CoO (cobaltous oxide) (space group P4_2/mnm, #136)
functional: r²SCAN linear response
linear-response magnon bandwidth W: 42 meV
mean-field Néel temperature T_N from linear-response theory: 147 K